Relaxed structures from a DFT study of the aqueous cleavage of the Si-H bond of SiH2(OH)-H by OH⁻; 3 further explicit waters

They can include metastable forms and fragments. Learned potentials proposed many of the starting structures.

The reactants' complex (11 H, 5 O and 1 Si atoms, charge -1, singlet), relaxed in B3LYP-D4 in a continuum of water:
17
pbc="F F F"
O -0.204 0.781 0.298
Si -0.663 2.239 0.8
H 0.123 3.344 0.164
O -1.696 -1.015 -1.023
O 1.603 0.228 -1.529
O 0.983 -2.428 -0.786
O 0.51 -1.283 1.757
H -1.002 -1.691 -1.117
H -2.101 2.532 0.499
H -0.509 2.419 2.278
H -1.219 -0.29 -0.53
H 1.239 0.489 -2.387
H 0.912 0.516 -0.853
H 1.275 -1.574 -1.177
H 0.829 -2.186 0.155
H -0.287 -1.624 2.188
H 0.208 -0.457 1.264

The products' complex (11 H, 5 O and 1 Si atoms, charge -1, singlet), relaxed in B3LYP-D4 in a continuum of water:
17
pbc="F F F"
O -0.684 -1.693 0.75
Si -0.532 -0.477 1.884
H -1.165 0.195 -2.658
O -1.769 2.347 -0.131
O -0.057 0.928 1.286
O 1.772 0.884 -0.574
O 1.482 -1.792 -0.968
H 0.091 -1.818 0.149
H 0.419 -0.967 2.934
H -1.893 -0.428 2.499
H -1.845 1.866 -0.967
H -1.1 -0.102 -1.96
H -1.126 1.794 0.414
H 1.062 0.936 0.151
H 1.41 1.384 -1.32
H 1.678 -0.821 -0.893
H 2.26 -2.235 -0.596

An intermediate (11 H, 5 O and 1 Si atoms, charge -1, singlet), relaxed in B3LYP-D4 in a continuum of water:
17
pbc="F F F"
O 0.362 0.069 2.291
Si 0.248 -1.147 0.91
H 1.42 -0.442 0.309
O 0.103 -2.246 -0.563
O -0.276 2.081 -1.648
O 0.001 2.436 1.13
O -0.494 -0.58 -2.554
H -0.315 -0.073 2.97
H -1.17 -0.757 0.643
H 0.509 -2.303 1.825
H 0.115 1.564 1.615
H -0.342 1.129 -1.882
H -0.185 2.121 -0.669
H 0.924 -2.724 -0.757
H -0.83 2.802 1.467
H -0.245 -1.245 -1.844
H 0.178 -0.686 -3.243

An intermediate (11 H, 5 O and 1 Si atoms, charge -1, singlet), relaxed in B3LYP-D4 in a continuum of water:
17
pbc="F F F"
O -0.842 2.132 -0.035
Si -1.609 1.175 1.067
H 0.506 -1.612 0.926
O -0.592 0.257 1.966
O 0.62 0.721 -1.811
O 2.442 -0.242 0.061
O -0.63 -1.709 -1.306
H -0.312 1.663 -0.739
H -2.581 0.299 0.361
H -2.306 2.099 1.988
H -0.131 -0.553 1.52
H 0.117 -0.128 -1.808
H 1.381 0.508 -1.22
H 2.672 0.382 0.767
H 1.7 -0.8 0.449
H -0.253 -2.465 -1.781
H -0.182 -1.727 -0.404
